Computed values

In8P5As3 in Cm, monoclinic by MACE-MPA-0+D3(BJ) (machine-learned potential) → bulk modulus B_0 67 GPa
BaAu2GaGe in P4/nmm by PET-OMat-S (machine-learned potential) → bulk modulus B_0 60 GPa
CdSnBi2 in I-42d, tetragonal by PET-OMAD-S (machine-learned potential) → bulk modulus B_0 36 GPa
CaZrNi2Sb2 in R3m by SevenNet-l3i5 (machine-learned potential) → bulk modulus B_0 86 GPa
In6Al2PtO8 in Fm-3m, cubic by HSE06 → bulk modulus B_0 148 GPa
Sr2AuN in R3m, rhombohedral by PET-OMat-S (machine-learned potential) → bulk modulus B_0 42 GPa
HgZn2SSe2 in Cm, monoclinic by PET-MAD-S 1.6 (machine-learned potential) → bulk modulus B_0 59 GPa
Fe5As in Cmmm, orthorhombic by PET-OMat-S (machine-learned potential) → bulk modulus B_0 114 GPa
YGa5Al in P4/mmm, tetragonal by GGA-PBEsol → bulk modulus B_0 69 GPa
Ir2Cu2S5O in P1, triclinic by SevenNet-l3i5 (machine-learned potential) → bulk modulus B_0 76 GPa
Pb2GeBr6 in P-31m by r²SCAN+rVV10 → bulk modulus B_0 17 GPa
CoPdSi in P4/nmm by PET-OMat-S (machine-learned potential) → bulk modulus B_0 178 GPa
Ga2In2P3As in Cmm2, orthorhombic by GGA-PBEsol → bulk modulus B_0 71 GPa
La4SnPb3O4 in I4mm, tetragonal by r²SCAN → bulk modulus B_0 62 GPa
Na2LaSbS4 in P2/m, monoclinic by HSEsol → bulk modulus B_0 45 GPa
HfPt2Cu in I4/mmm by GGA-PBEsol → bulk modulus B_0 223 GPa